DFT results

[transition-state theory on rev-vdW-DF2//r²SCAN+rVV10] α-cristobalite SiO2(101) with 4.9 single silanols per nm², reaction Si-O-H* + Sn(NMe2)4 → Si-O-Sn(NMe2)3* + HNMe2 (next cycle's ligand exchange; following O-H* + SiCl4 → O-SiCl3* + HCl and then O-SiCl3* + H2O → O-SiCl2(OH)* + HCl and then O-SiCl2(OH)* + H2O → O-SiCl(OH)2* + HCl and then O-SiCl(OH)2* + H2O → O-Si(OH)3* + HCl; the grafted Si is bonded to one O of the surface), 1.63 nm² cell (remark: r2SCAN+rVV10 missed its lab check on barriers): log10 k for the surface reaction of the adsorbed reactant (k in s⁻¹, 100 °C) = 9.9, log10 k for the surface reaction of the adsorbed reactant (k in s⁻¹, 200 °C) = 10.5, log10 k for the surface reaction of the adsorbed reactant (k in s⁻¹, 300 °C) = 10.9, log10 k for the surface reaction of the adsorbed reactant (k in s⁻¹, 400 °C) = 11.2